Computed values

RPBE predicts that a (100)-oriented Hf1 S4 Sn1 surface (space group P21) (film 6.2 angstroms in thickness) (remark: doubtful: it includes the strain energy of another functional's geometry) has a surface energy of -0.03 J/m2.